compound	space group	functional	theoretical band gap [eV]
Y3Sb2Se	Immm	DFT-r2SCAN	0.00